First-principles data

## indium aluminum arsenide In5Al2As7 (I-4m2), Cd dopant on an In site (CdIn) (site 3 of 3), 1 in 10
PET-OMat-S (machine-learned potential) results
substitution energy: 0.68 eV

## Ga6N3P2As (Pm), neutral N vacancy (site 2 of 3), 24-atom cell
r2SCAN results
density of states within about 0.4 eV of the Fermi energy: 0.109 states/eV per atom